First-principles data

Q: What does transition-state theory on optB88-vdW//r2SCAN+rVV10 (no better than guessing on published processes) give for the initial uptake of tetraisopropoxohafnium with no inhibitor on clean Cu(111) compared with amorphous Al2O3 with an OH density of 7.2 nm⁻² (10 Pa precursor partial pressure) (remark: r2SCAN+rVV10 missed its lab check on sticking probabilities; first steps on ideal surfaces, not a film's selectivity; one patch of a glass that a learned potential made; the slab has a lower form; this approach missed its lab check on selectivity; uptake on Al2O3 may be too high; uptake on Cu(111) may be too high)?
A: The log10 of the relative uptake rate on Cu(111) versus Al2O3 at 150 °C is 0.0.